First-principles data

At the ωB97M-V//ωB97X-D3(BJ) level, cleavage of free CHBr⁺ into CH and Br with the charge retained on the Br fragment (remark: not checked against measurements) shows an energy of dissociation at 0 K of 6.03 eV.

At the ωB97M-V//ωB97X-D3(BJ) level, the gas-phase dissociation CuH(vtms)⁺ (rearranged) → CuH + SiMe3(vinyl)⁺ (vtms: vinyltrimethylsilane) (remark: not checked against measurements) shows an energy of dissociation at 0 K of 2.77 eV.

At the ωB97M-V//ωB97X-D3(BJ) level, the gas-phase reaction CH2F⁻ → CHF + H⁻ (remark: not checked against measurements) shows an energy of dissociation at 0 K of 3.44 eV.

According to ωB97M-V//ωB97X-D3(BJ), cleavage of free CH2FCN⁺ into CHFCN and H with the charge retained on the H fragment (parent molecule: fluoroacetonitrile) (remark: not checked against measurements) has an energy of dissociation at 0 K of 5.02 eV.

At the ωB97M-V//ωB97X-D3(BJ) level, the gas-phase dissociation SnCl4(NCMe)⁻ (in loosely held pieces) → SnCl4⁻ + MeCN (NCMe: acetonitrile) (remark: not checked against measurements) shows an energy of dissociation at 0 K of 0.46 eV.

According to ωB97M-V//ωB97X-D3(BJ), the gas-phase dissociation SeBr4⁻ → SeBr3⁻ + Br (remark: not checked against measurements) has an energy of dissociation at 0 K of 0.88 eV.

According to ωB97M-V//ωB97X-D3(BJ), the gas-phase dissociation SiF4(NMe3)⁻ (in loosely held pieces) → SiF3(NMe3) + F⁻ (remark: not checked against measurements; the ion is at best metastable; a dipole-bound anion wouldn't show in this basis) has an energy of dissociation at 0 K of 2.67 eV.

At the ωB97M-V//ωB97X-D3(BJ) level, the gas-phase dissociation BF3(py)⁺ (in loosely held pieces) → BF3⁺ + pyridine (py: pyridine) (remark: not checked against measurements) shows an energy of dissociation at 0 K of 6.23 eV.

According to ωB97M-V//ωB97X-D3(BJ), the gas-phase dissociation AsH2(OSiMe3)⁻ → AsH(OSiMe3)⁻ + H (remark: not checked against measurements) has an energy of dissociation at 0 K of 1.76 eV.

According to ωB97M-V//ωB97X-D3(BJ), the gas-phase dissociation SnMe3(acac)⁺ → SnMe3⁺ + acac (acac: acetylacetonato) (remark: not checked against measurements) has an energy of dissociation at 0 K of 2.10 eV.

At the ωB97M-V//ωB97X-D3(BJ) level, gas-phase cleavage of the parent ion AsH(OH)⁺ into the fragment ion As(OH)⁺ and atomic H (remark: not checked against measurements) shows an energy of dissociation at 0 K of 2.88 eV.

At the ωB97M-V//ωB97X-D3(BJ) level, anion dissociation (AsOI⁻ → AsO⁻ + I, gas phase) (remark: not checked against measurements) shows an energy of dissociation at 0 K of 2.77 eV.